Computed values

Calculations on R-Nb2O5 (C2/m) with LDA yield a hole mass (harmonic mean over directions) of 1.890 m_e.
With PET-OMat-S (machine-learned potential), we obtain for Ga3AlNP3 (Pmm2) a formation energy of -0.43 eV per atom.